First-principles data

When La on Hf's site next to Mg on Hf's site in HfZrO4 [Pc] (an ordered alloy) is calculated with hybrid DFT (HSE06) (remark: the host may rearrange around La_Hf–Mg_Hf(+2); shallow levels aren't counted), the upper limit of the stable charge-state range is 2 e.
When Ba on Hf's site next to Sn on Hf's site in monoclinic HfO2 [P21/c] is calculated with hybrid DFT (HSE06) (remark: the host may rearrange around Ba_Hf–Sn_Hf(+1); a lower state of Ba_Hf–Sn_Hf(+1) may be missing; shallow levels aren't counted), the upper limit of the stable charge-state range is 1 e.
We ran hybrid DFT (HSE06) on a C-on-Si antisite defect next to a C-on-Si antisite defect in beta-silicon carbide (remark: shallow levels aren't counted) and found that its upper limit of the stable charge-state range is 2 e and its most negative stable charge state is 0 e.
When Na at an interstitial site next to O-site N in alpha-quartz silica [P3₂21, #154] is calculated with hybrid DFT (HSE06) (remark: shallow levels aren't counted), the upper limit of the stable charge-state range is 1 e.